With PBE0-D3(BJ)//ωB97X-D3(BJ), we obtain for the gas-phase dissociative ionization e⁻ + GeH2(NMe3) → GeH2⁺ (as loosely held pieces) + NMe3 + 2 e⁻ (remark: not checked against measurements) a thermochemical threshold at 0 K of 10.01 eV.
With PBE0-D3(BJ)//ωB97X-D3(BJ), we obtain for the gas-phase dissociative ionization e⁻ + SiH3(OMe) → SiH2(OMe)⁺ + H + 2 e⁻ (remark: not checked against measurements) a thermochemical threshold at 0 K of 10.83 eV.
Calculations on the gas-phase dissociative ionization e⁻ + AlMe(nPr) → AlMe⁺ + nPr + 2 e⁻ with CCSD(T)//ωB97X-D3(BJ) (remark: not checked against measurements) yield a thermochemical threshold at 0 K of 9.47 eV.
Calculations on the gas-phase dissociative electron attachment e⁻ + PhNMe2 → C7H8N⁻ (SMILES C[N]c1ccccc1) + CH3 (parent molecule: N,N-dimethylaniline) with ωB97M-V//ωB97X-D3(BJ) (remark: not checked against measurements) yield a thermochemical threshold at 0 K of 1.46 eV.
Calculations on the gas-phase dissociative ionization e⁻ + Nb(O)H3 → Nb(O)H2 + H⁺ + 2 e⁻ with ωB97M-V//ωB97X-D3(BJ) (remark: not checked against measurements) yield a thermochemical threshold at 0 K of 16.35 eV.
With r2SCAN-D4//ωB97X-D3(BJ), we obtain for the gas-phase dissociative ionization e⁻ + GaMe2(NHMe) → GaMe2 + NHMe⁺ (rearranged) + 2 e⁻ (remark: not checked against measurements) a thermochemical threshold at 0 K of 9.64 eV.
With CCSD(T)//ωB97X-D3(BJ), we obtain for the gas-phase ion-pair formation e⁻ + GeMe(vinyl) → GeMe⁺ + C2H3⁻ + e⁻ (remark: not checked against measurements) a thermochemical threshold at 0 K of 9.55 eV.
With B2GP-PLYP-D3(BJ)//ωB97X-D3(BJ), we obtain for ion-pair production in the gas phase (e + WHF5 → WHF4⁺ + F⁻ + e) (remark: not checked against measurements) a thermochemical threshold at 0 K of 9.87 eV.